DFT results

With ωB97X-D3(BJ), we obtain for gaseous [(TaCl5)2]⁺ (doublet, cation of: tantalum pentachloride dimer) a Hirshfeld charge per Ta atom of 0.56 e, a least positive Hirshfeld charge at a single Cl center of -0.05 e, a highest q_Hirshfeld among the Cl atoms of 0.02 e, a Hirshfeld spin population ρ_spin of each Ta of 0.01, a lowest integrated spin density on a single Cl atom (Hirshfeld partitioning) of 0.00 and a highest chlorine atomic spin population (Hirshfeld) of 0.46.